Calculated properties

We ran LDA on Ga2ScAlO6 (R3) (R3 order with 12% unlike pairs) (remark: doubtful: it includes the strain energy of another functional's geometry) and found that its energy relative to the R3 ordering with 75% unlike pairs is 5.761 meV atom⁻¹.
We ran PET-OMat-S (machine-learned potential) on In2GaAlS6 (R3, #146) (R3 order with 100% unlike pairs) and found that its energy relative to the R3 ordering with 75% unlike pairs is 1.210 meV atom⁻¹.